Simulation summary

Q: What does B3LYP-D4/C-PCM with 12 explicit outer waters give for Ti(C3H2O4)2(OH)2²⁻ (aq) (octahedral, singlet, ligand bound by 4 carboxyl O; ligand, in any protonation state: malonate)?
A: The dav(Ti–O_carboxyl) is 2.017 Å, the mean Ti–OH bond distance is 1.849 Å, the number of hydrogen bonds donated to outer-sphere water molecules is 2 and the number of H-bonds accepted by the solute from the outer waters is 9.